HSE06 run on Cd₄Zn₄S₇Se (P3m1), Ga replacing Zn (site 3 of 4), 1-in-12 replacement finished: energy of substitution = 1.72 eV
r²SCAN run on CuZn₂GaS₄ (I4̄2m), Br replacing S, doped with 12.5% bromine finished: cell length a = 5.422 Å, cell length c = 10.95 Å, mean dopant–neighbour distance over the 4 closest atoms = 2.618 Å, lattice volume change on a per-atom basis = 5.401 %
PBEsol run on Ir₃Sn₄, slab model of the (101̄1) surface, ca. 7 Å thick, outermost tin exchanged for lead (remark: doubtful) finished: DOS within ~0.2 eV of EF = 0.517 states/eV per atom
PBEsol run on MnFeSi2 (P21), (100) surface, 4.4 Å film finished: work function Φ = 4.44 eV
BLYP run on Sc₂MnFeCGe₂(010) slab (Cm), film 5.5 angstroms in thickness (remark: doubtful: it includes the strain energy of another functional's geometry) finished: specific surface energy = 1.61 J m-2
optB88-vdW run on Ru2Al3 (I4/mmm) finished: DOS within ~0.4 eV of EF = 0.321 states/eV per atom
MS0 run on ZrAgAl (P63/mmc), (11-20) surface, 4.5 Å film (remark: doubtful: it includes the strain energy of another functional's geometry) finished: specific surface energy = 1.50 J m-2
r²SCAN run on NaHgBiF₆ (P3), neutral F self-interstitial, 27-site supercell finished: theoretical ε(lowest unoccupied) − ε(highest occupied) = 1.058 eV